{"formula": "triclinic C11H14ClN3O2S", "sg": "No. 2", "xc": "r2SCAN+rVV10", "electron effective mass [m0]": 12.00}
{"formula": "monoclinic CuSeO3", "sg": "No. 14", "xc": "r2SCAN", "electron effective mass [m0]": 6.60}